At the r2SCAN+rVV10 level, an adatom of N on free-standing monolayer 1T-HfS2 (remark: the same atoms are lower as another defect; not checked against measurements) shows a ΔHf(q = 0) vs N2 gas of 3.13 eV.
At the r2SCAN+rVV10 level, N2 on Se's site in free-standing monolayer 2H-MoSe2 (remark: the same atoms are lower as another defect; not checked against measurements) shows a formation energy for charge state q = 0, with μ_Se from solid Se and the other species referenced to N2 gas of 2.91 eV.